Calculated properties

- C₁₀H₆Cl₂N₂S₂ (P-1, No. 2), at p = 2 GPa: r2SCAN+rVV10 direction-averaged hole mass mh (harmonic mean) 3.922 m0